Computed values

AlAgSiSe4 (I-4, no. 82) by DFT-r2SCAN -> D_calc 4.588 g/cm³, mean nearest-neighbour (NN) spacing 2.361 Å, length of lattice vector a 5.822 Å, unit-cell parameter c 10.23 Å, mean bond length at the Se site for 3-fold coordination 2.455 Å
Sr2Ra4Se5S (C2/m, no. 12) by DFT-r2SCAN -> G_Hill 22.81 GPa, VRH Young's modulus 57.16 GPa, maximum phonon frequency at Γ (simulation cell) 187.6 1/cm, mixing enthalpy with respect to Immm Ra2SrS3 and Immm Ra2SrSe3 3.500 meV/atom, Poisson's ratio (Hill) 0.253, polycrystalline longitudinal sound velocity 3.476 km s⁻¹
Ag3Zr2Ge (Pmm2, no. 25) by N12 -> formation enthalpy -0.20 eV/atom
AlB2N3 (Imm2, no. 44), under biaxial strain of +2% in the (010) plane, other dimensions fixed by DFT-r2SCAN -> mean nearest-neighbour (NN) spacing 1.626 Å, min. N–1NN distance 1.577 Å, distance from N to its farthest first-shell neighbor 1.675 Å
GaIn3ScN5 (R3m, no. 160) by DFT (LDA) -> hole conductivity effective mass (directional harmonic mean) 0.535 m0
Mo3AlCN (P-3m1) by r²SCAN+SOC -> density of states within about 0.4 eV of the Fermi energy 0.743 states/eV per atom
CoAgP (F-43m, no. 216) by HSE12s -> magnetic moment per atom 0.73 μB per atom
RbCN (Pmmn, no. 59) by MACE-MPA-0 (machine-learned potential) -> cell volume per atom 26.1 Å³ per atom
ZnNaAs (P63mc, no. 186) by DFT-PBEsol -> formation enthalpy -0.34 eV/atom
ZnCo4Sc (F-43m, no. 216), +4.5% uniaxial deformation along [111] by DFT-r2SCAN -> density of states within about 0.2 eV of the Fermi energy 0.875 states/eV per atom, spin polarization ratio near the Fermi energy -48.88 %, max. atomic spin moment m_s 1.775 μB, strain energy E_s 10.77 meV/atom, uniaxial normal stress (compression negative) 6.302 GPa
Ag4Cl3Br (I-42m, no. 121), -1.5% uniaxial deformation along [001] by GFN1-xTB (tight binding) -> strain energy E_s 0.194 meV/atom, uniaxial normal stress (compression negative) -0.138 GPa
PtW2 (I4/mcm, no. 140) by DFT-r2SCAN -> formation enthalpy 0.14 eV/atom